Simulation summary

With r²SCAN, without spin-orbit coupling, over all directions, we obtain for B3 BeTe a me* of 0.36 m0.
Calculations on the Co-Ga-Al compound CoGa2Al6 [No. 189] with r²SCAN, from the optical spectrum yield a plasma frequency of the conduction electrons of 6.44 eV.